Computed values

Task: estimate the transition-state theory on r2SCAN+rVV10 result for H2 adsorbed on TiN(111), with a full layer of O in the places of the next N, and H on one O in three, carrying the product of O-H* + MoCp2H2 → O-MoH(C5H5)2* + H2 (0.93 nm² of surface per supercell) (remark: not checked against measurements; the precursor's own reaction is doubtful; the reference surface relaxed to a lower form).
Answer: Arrhenius activation energy of molecular desorption (250 °C) 0.03 eV, log10 of the prefactor of molecular desorption in s⁻¹ (250 °C) 13.3, log10 of the rate constant of molecular desorption in s⁻¹ (150 °C) 12.9, log10 of the rate constant of molecular desorption in s⁻¹ (250 °C) 13.0, log10 of the rate constant of molecular desorption in s⁻¹ (350 °C) 13.0 and log10 of the rate constant of molecular desorption in s⁻¹ (450 °C) 13.0

Task: estimate the transition-state theory on rev-vdW-DF2//r2SCAN+rVV10 result for Si2Cl6 adsorbed on a full inhibitor layer of aniline (bound by aniline → C6H6N* + ½ H2; 5.4 per nm²) on clean Cu(111) surface (10 Pa gas pressure, 1.48 nm² cell) (remark: not checked against measurements; with estimated vibrations).
Answer: log10 of the equilibrium fractional coverage by the intact molecule, ignoring reactions (400 °C) -11.4

Task: estimate the transition-state theory on HSE06-D3(BJ)//r2SCAN+rVV10 result for the reaction O-H* + MoO2Cl2 → O-MoO2Cl* + HCl at a full inhibitor layer of trimethoxy(propyl)silane (bound by Si(nPr)(OMe)3 + H* → SiC5H13O2* + CH4O; 2.0 per nm²), less one molecule per cell, on amorphous WO3 surface bearing 4.1 OH groups per square nanometer, a model of the native oxide on W metal (10 Pa gas pressure, 1.46 nm² cell) (remark: not checked against measurements; from a constrained structure, not a true saddle; one patch of a glass that a learned potential made; with estimated vibrations).
Answer: Arrhenius activation energy of the reaction from the adsorbed state (400 °C) 0.38 eV, log10 of the rate constant of the reaction from the adsorbed state in s⁻¹ (400 °C) 10.4, log10 of the reverse rate constant in s⁻¹ (400 °C) 11.9 and log10 of the reaction probability per collision (400 °C) -1.2

Task: estimate the optB88-vdW//r2SCAN+rVV10 result for the reaction MoCl5 → MoCl4* + Cl* at a full inhibitor layer of benzoic acid (bound by PhCOOH + OH* → C7H5O2* + H2O; 4.5 per nm²) on amorphous Al2O3 with 7.2 OH per nm² (1.11 nm² cell) (remark: not checked against measurements; from a constrained structure, not a true saddle; one patch of a glass that a learned potential made; the slab has a lower form).
Answer: transition-state energy (relative to the separated reactants) 4.23 eV, activation barrier (from the adsorbed state) 4.92 eV and shift of the transition-state energy by the inhibitor (inhibited less uninhibited surface, each at its best site) 5.81 eV

Task: estimate the transition-state theory on rev-vdW-DF2//r2SCAN+rVV10 result for the reaction Mo(CO)6 → Mo(CO)5* + CO* at a full inhibitor layer of bis(dimethylamino)dimethylsilane (bound by SiMe2(NMe2)2 → SiC6H17N2* + ½ H2; 2.0 per nm²) on bare Mo(110) (1.54 nm² cell, gas at 10 Pa) (remark: not checked against measurements; from a constrained structure, not a true saddle; the inhibitors move aside, over an unknown barrier; the top may be a constrained point on the way into the layer; with estimated vibrations).
Answer: log10 of the rate constant of the reaction from the adsorbed state in s⁻¹ (250 °C) 1.5, log10 of the reverse rate constant in s⁻¹ (250 °C) -17.9 and log10 of the reaction probability per collision (250 °C) -11.8

Q: What does r2SCAN+rVV10 give for the reaction Ge-H* + MoO2Cl2 → Ge-MoO2Cl* + HCl on Si0.5Ge0.5(100)-(2×1), with one H on each dimer atom (1.22 nm² cell) (remark: one random arrangement of the alloy)?
A: The length of the new Mo-Ge bond in the product is 2.57 Å.

Task: estimate the HSE06-D3(BJ)//r2SCAN+rVV10 result for tetrakis(dimethylamido)hafnium adsorbed on a full inhibitor layer of aniline (bound by aniline → C6H6N* + H*; 1.7 per nm²) on bare amorphous HfO2 substrate (1.19 nm² of surface per supercell) (remark: not checked against measurements; one patch of a glass that a learned potential made).
Answer: molecular adsorption energy (negative if bound) -1.88 eV

Q: What does transition-state theory on ωB97M-V//r2SCAN+rVV10 give for tricarbonyl(trimethylenemethane)ruthenium adsorbed on a full inhibitor layer of (3-aminopropyl)triethoxysilane (bound by APTES + H* → SiC7H18NO2* + C2H6O; 0.7 per nm²) on methylated a-SiO2 slab modeling SiOCH, bearing 2.8 Si-CH3 groups and 1.4 OH groups per nm² (1.45 nm² of surface per supercell) (remark: not checked against measurements; one patch of a glass that a learned potential made; the slab may have a lower form; with estimated vibrations)?
A: The Arrhenius activation energy of molecular desorption (250 °C) is 0.60 eV, the log10 of the rate constant of molecular desorption in s⁻¹ (150 °C) is 10.4, the log10 of the rate constant of molecular desorption in s⁻¹ (250 °C) is 11.8 and the log10 of the rate constant of molecular desorption in s⁻¹ (350 °C) is 12.7.

Task: estimate the transition-state theory on optB88-vdW//r2SCAN+rVV10 result for the reaction Ru(tmm)(CO)3 → C7H5O3Ru* + H* (by C-H scission; Ru(tmm)(CO)3 = tricarbonyl(trimethylenemethane)ruthenium) at a full inhibitor layer of butyl(dimethylamino)dimethylsilane (bound by SiMe2(nBu)(NMe2) → SiC8H20N* + ½ H2; 1.9 per nm²) on clean Ru(0001) surface (10 Pa gas pressure, 1.57 nm² cell) (remark: not checked against measurements; a higher saddle may lie on the way; from a constrained structure, not a true saddle; the inhibitors move aside, over an unknown barrier; the rate leaves out the wait in a deeper state, so may be far too fast; the top may be a constrained point on the way into the layer; with estimated vibrations).
Answer: log10 of the rate constant of the reaction from the adsorbed state in s⁻¹ (250 °C) 9.1

Task: estimate the ωB97M-V//r2SCAN+rVV10 result for bis(cyclopentadienyl)ruthenium adsorbed on SiC (4H polytype, (0001) surface, one OH bound to each top Si) (0.98 nm² of surface per supercell) (remark: not checked against measurements; on the hexagonally stacked one of this polytype's two terraces).
Answer: molecular adsorption energy (negative if bound) -0.63 eV

Task: estimate the rev-vdW-DF2//r2SCAN+rVV10 result for the reaction Mo(NtBu)2(NMe2)2 → Mo(NtBu)2(NMe2)* + NMe2* (Mo(NtBu)2(NMe2)2 = bis(tert-butylimido)bis(dimethylamido)molybdenum) on w-CoO(0001) with a bridging OH density of 5.7 × 10¹⁴ cm⁻² (Co native oxide model) (1.40 nm² of surface per supercell) (remark: r2SCAN+rVV10 missed its lab check on barriers; a lower path may exist; this method nearly closes the oxide's gap).
Answer: activation barrier (from the adsorbed state) 0.81 eV and transition-state energy (relative to the separated reactants) -0.62 eV

Task: estimate the r2SCAN+rVV10 result for the reaction Mo(C6H6)(C6H6·H)* + H2 → MoH(C6H6)* + C6H6·H2 on amorphous Ta2O5 with an OH density of 4.7 nm⁻² and an adsorbed O-Mo(C6H6)(C6H6·H)* left by O-H* + Mo(C6H6)2 (1.27 nm² of surface per supercell) (remark: not checked against measurements; one patch of a glass that a learned potential made; the slab has a lower form).
Answer: reaction energy (from the separated reactants to the adsorbed products) -0.59 eV, reaction energy (from the separated reactants to the separated products) 1.64 eV, reaction energy (from the separated reactants to the separated products, with the surface annealed) 1.32 eV and desorption energy of the gaseous product 2.23 eV

Q: What does rev-vdW-DF2//r2SCAN+rVV10 give for the reaction Hf(NEtMe)4 → Hf(NEtMe)3* + NEtMe* (Hf(NEtMe)4 = tetrakis(ethylmethylamido)hafnium) on bare NiAl(110) (0.92 nm² cell) (remark: r2SCAN+rVV10 missed its lab check on barriers; crowded by its periodic images)?
A: The activation barrier (from the adsorbed state) is 0.58 eV and the transition-state energy (relative to the separated reactants) is -1.39 eV.

Q: What does transition-state theory on r2SCAN+rVV10 give for the reaction O-H* + TiCl4 → O-TiCl3* + HCl at a full inhibitor layer of (dimethylamino)trimethylsilane (bound by SiMe3(NMe2) + H* → SiC3H9* + C2H7N; 3.4 per nm²), less one molecule per cell, on amorphous TiO2 film surface with an areal OH density of 4.1/nm² (10 Pa gas pressure, 1.46 nm² cell) (remark: not checked against measurements; one patch of a glass that a learned potential made; with estimated vibrations)?
A: The Arrhenius activation energy of the reaction from the adsorbed state (250 °C) is 0.78 eV, the log10 of the prefactor of the reaction from the adsorbed state in s⁻¹ (250 °C) is 13.1, the log10 of the rate constant of the reaction from the adsorbed state in s⁻¹ (250 °C) is 5.5, the log10 of the reverse rate constant in s⁻¹ (250 °C) is 7.3 and the log10 of the reaction probability per collision (250 °C) is -1.9.

Task: estimate the transition-state theory on optB88-vdW//r2SCAN+rVV10 result for the reaction Ru(CO)3(tmm·H)* + H2 → Ru(CO)2(tmm·H)(H2)* + CO on Si(100)-(2×1), with one H on each dimer atom, carrying the product of Si-H* + Ru(tmm)(CO)3 → Si-Ru(CO)3(tmm·H)* (10 Pa gas pressure, 1.18 nm² cell) (remark: not checked against measurements; from a constrained structure, not a true saddle; the precursor's own reaction is doubtful; with estimated vibrations).
Answer: log10 of the net rate per site in s⁻¹, ignoring competing reactions (150 °C) -12.2, log10 of the net rate per site in s⁻¹, ignoring competing reactions (250 °C) -9.2, log10 of the net rate per site in s⁻¹, ignoring competing reactions (350 °C) -7.2 and log10 of the net rate per site in s⁻¹, ignoring competing reactions (450 °C) -5.7

Q: What does transition-state theory on ωB97M-V//r2SCAN+rVV10 give for the reaction Ru(PhEt)* + H2 → Ru(PhEt)(H2) (which leaves the surface, with the co-reactant's H-H bond parted) on amorphous Si3N4 with 4.3 NH2 and 4.3 NH per nm², carrying the product of Ru(PhEt)(Et-chd) → Ru(PhEt)* + Et-chd (10 Pa gas pressure, 1.16 nm² cell) (remark: not checked against measurements; a higher saddle may lie on the way; a lower path may exist; a spin crossing wasn't calculated; a structure isn't fully relaxed; an upper limit; includes a rearrangement of the surface; its edge-sharing tetrahedra may be unusually reactive; its electronic state is in doubt; one patch of a glass that a learned potential made; the final products' energy is unknown; the precursor's own reaction is doubtful; the reference surface relaxed to a lower form; the slab has a lower form; the surface rearranged as it relaxed)?
A: The log10 of the net rate per site in s⁻¹, ignoring competing reactions (150 °C) is -2.7, the log10 of the net rate per site in s⁻¹, ignoring competing reactions (250 °C) is -1.6, the log10 of the net rate per site in s⁻¹, ignoring competing reactions (350 °C) is -0.8 and the log10 of the net rate per site in s⁻¹, ignoring competing reactions (450 °C) is -0.2.

Q: What does r2SCAN+rVV10 give for an inhibitor layer of (tert-butyl)(dimethylamino)dimethylsilane (bound by SiMe2(tBu)(NMe2) → SiC8H20N* + ½ H2) on clean W(110) surface (1.48 nm² of surface per supercell) (remark: this method missed its lab check on layers' densities and losses; its electronic state is in doubt)?
A: The saturation coverage (until sites run out or further molecules gain over 0.9 eV less than the first) is 2.0 molecules per nm².

Q: What does transition-state theory on optB88-vdW//r2SCAN+rVV10 (no better than guessing on published processes) give for the initial uptake of bis(acetylacetonato)dioxomolybdenum with no inhibitor on Cu2O(100) with 5.6 bridging OH per nm² (a model of copper's native oxide) versus amorphous Si3N4 with 4.3 NH2 and 4.3 NH per nm² (at 10 Pa precursor) (remark: r2SCAN+rVV10 missed its lab check on sticking probabilities; first steps on ideal surfaces, not a film's selectivity; one patch of a glass that a learned potential made; the slab has a lower form; this approach missed its lab check on selectivity; uptake on Si3N4 may be too low; uptake on oxidised Cu may be too high)?
A: The log10 of the uptake rate on oxidised Cu over that on Si3N4 (150 °C) is 0.1, the log10 of the uptake rate on oxidised Cu over that on Si3N4 (250 °C) is 0.7 and the log10 of the uptake rate on oxidised Cu over that on Si3N4 (350 °C) is 0.9.

Q: What does transition-state theory on rev-vdW-DF2//r2SCAN+rVV10 (no better than guessing on published processes) give for the initial uptake of B2H6 with no inhibitor on Si0.5Ge0.5(100)-(2×1) surface with one H per dimer atom versus an amorphous SiO2 surface with 4.1 OH per nm² (at 10 Pa precursor) (remark: this method missed its lab check on sticking probabilities; first steps on ideal surfaces, not a film's selectivity; one patch of a glass that a learned potential made; the slab has a lower form; this approach missed its lab check on selectivity; uptake on H-terminated SiGe may be too low)?
A: The log10 of the uptake rate on H-terminated SiGe over that on SiO2 (400 °C) is -2.3, the log10 of the uptake rate on H-terminated SiGe over that on SiO2 (500 °C) is -1.9 and the log10 of the uptake rate on H-terminated SiGe over that on SiO2 (600 °C) is -1.5.

Task: estimate the transition-state theory on r2SCAN+rVV10 result for the reaction O-H* + Hf(NMe2)4 → O-Hf(NMe2)3* + HNMe2 (Hf(NMe2)4 = tetrakis(dimethylamido)hafnium) at a full inhibitor layer of (dimethylamino)trimethylsilane (bound by SiMe3(NMe2) + H* → SiC3H9* + C2H7N; 2.8 per nm²) on hydroxyl-covered wurtzite ZnO(0001) (bridging OH coverage 5.6 nm⁻²) (10 Pa gas pressure, 1.44 nm² cell) (remark: not checked against measurements; the polar slab has an unscreened field; with estimated vibrations).
Answer: log10 of the net rate per site in s⁻¹, ignoring competing reactions (150 °C) -35.5, log10 of the net rate per site in s⁻¹, ignoring competing reactions (250 °C) -30.1 and log10 of the net rate per site in s⁻¹, ignoring competing reactions (350 °C) -26.5

Task: estimate the transition-state theory on rev-vdW-DF2//r2SCAN+rVV10 result for ethanol adsorbed on distorted cubic TaN(100), bare (10 Pa gas pressure, 1.54 nm² cell) (remark: not checked against measurements; a structure isn't fully relaxed; its electronic state is in doubt; the ideal slab's distortion is peculiar to this cell).
Answer: log10 of the equilibrium fractional coverage by the intact molecule, ignoring reactions (250 °C) -2.9

Q: What does r2SCAN+rVV10 give for the reaction Ru(dmpd)2 → C14H21Ru* + H* (by C-H scission; Ru(dmpd)2 = bis(2,4-dimethylpentadienyl)ruthenium) on bare Pt(111) (1.07 nm² cell) (remark: not checked against measurements; its electronic state is in doubt)?
A: The reaction energy (from the separated reactants to the adsorbed products) is -2.48 eV.

Q: What does rev-vdW-DF2//r2SCAN+rVV10 give for the reaction O-[C4H12NSi]* + Ru(EtCp)2 → O-Ru(EtCp)* + [C4H12NSi]EtCp (Ru(EtCp)2 = bis(ethylcyclopentadienyl)ruthenium) at a full inhibitor layer of bis(dimethylamino)dimethylsilane (bound by SiMe2(NMe2)2 + H* → SiC4H12N* + C2H7N; 2.0 per nm²) on model native oxide of Mo: a-MoO3, 4.1 OH nm⁻² (1.46 nm² of surface per supercell) (remark: not checked against measurements; one patch of a glass that a learned potential made)?
A: The reaction energy (from the separated reactants to the separated products) is 2.47 eV.

Task: estimate the transition-state theory on r2SCAN+rVV10 result for H2 adsorbed on AlN(0001), with NH2 on three in four of the top Al atoms and NH3 on the rest, carrying the product of N-H* + Mo(NMe2)4 → N-Mo(NMe2)3* + HNMe2 (10 Pa gas pressure, 1.00 nm² cell) (remark: not checked against measurements; the polar slab has an unscreened field; the precursor's own reaction is doubtful; the reference surface relaxed to a lower form).
Answer: log10 of the equilibrium fractional coverage by the intact molecule, ignoring reactions (250 °C) -7.2

Q: What does rev-vdW-DF2//r2SCAN+rVV10 give for the reaction CoCp(CO)2 → Co(CO)2* + C5H5* (CoCp(CO)2 = dicarbonyl(cyclopentadienyl)cobalt) at a full inhibitor layer of acetylacetone (enol) (bound by Hacac → C5H7O2* + ½ H2; 2.7 per nm²), less one molecule per cell, on clean Co(0001) surface (1.47 nm² of surface per supercell) (remark: not checked against measurements; from a constrained structure, not a true saddle; other bonds change too)?
A: The transition-state energy (relative to the separated reactants) is -1.06 eV, the activation barrier (from the adsorbed state) is 1.05 eV and the shift of the transition-state energy by the inhibitor (inhibited less uninhibited surface, each at its best site) is 1.18 eV.

Task: estimate the optB88-vdW//r2SCAN+rVV10 result for the reaction O-H* + Hf(NMe2)4 → O-Hf(NMe2)3* + HNMe2 (Hf(NMe2)4 = tetrakis(dimethylamido)hafnium) at a full inhibitor layer of aniline (bound by aniline + OH* → C6H6N* + H2O; 3.3 per nm²) on (0001) facet of hexagonal La2O3 bearing 10.0 hydroxyl (OH) groups per square nanometer (1.20 nm² of surface per supercell) (remark: not checked against measurements; a product has no bond to the surface, and might desorb; a surface atom is drawn up, over an unknown barrier; the slab has a lower form; the surface has many forms, and lower ones may exist).
Answer: reaction energy (from the separated reactants to the adsorbed products) 0.99 eV